DFT results

DFT-r2SCAN gives the Mössbauer signal from 121Sb nuclei in lanthanum rhodium antimonide La2Rh12Sb7 in P-3 an average isomer shift relative to InSb of 2.36 mm/s.

DFT-r2SCAN predicts that the hafnium vanadium boride Hf2VB2 in P4/mbm has a B–B nearest-neighbor distance of 1.84 Å, a first-neighbor distance r(Hf–B) of 2.51 Å and a first-neighbor distance r(V–B) of 2.54 Å.

DFT-r2SCAN gives the yttrium gold arsenide Y2AuAs in Cmcm an interband imaginary permittivity ε″ at 0.5 eV of 31, an interband imaginary permittivity ε″ at 0.75 eV of 17, an interband imaginary permittivity ε″ at 1 eV of 9.1, an interband imaginary permittivity ε″ at 1.25 eV of 8.7, an interband imaginary permittivity ε″ at 1.5 eV of 9.9 and an interband imaginary permittivity ε″ at 2 eV of 8.8.

r2SCAN+U+rVV10 predicts that the thallium strontium manganese bromide TlSrMnBr5 in C2/c has a theoretical direct band gap of 4.35 eV and a theoretical E_gap with SO coupling of 3.94 eV.

DFT-r2SCAN gives the potassium neodymium palladium oxide KNdPdO3 in C2/m an O 2p orbital occupancy per atom of 5.0 and an occupied O 2p band center relative to the valence band maximum of -2.83 eV.

DFT-HSE06 predicts that the rubidium uranium titanium oxide RbUTiO5 in C2/c has a largest unsigned sphere-projected magnetic moment among uranium sites of 0.88 μB.

DFT-r2SCAN predicts that the La-Ru-In compound La6Ru2In in C2/m has a R at λ = 450 nm of 56 %, a R at λ = 550 nm of 57 %, a R at λ = 633 nm of 56 % and a R at λ = 650 nm of 56 %.

r2SCAN+rVV10 predicts that Tl4GeBr6 in P4/mnc has an average partial charge on thallium by Bader partitioning of 0.67 e, an average partial charge on germanium by Bader partitioning of 0.97 e and an average partial charge on bromine by Bader partitioning of -0.61 e.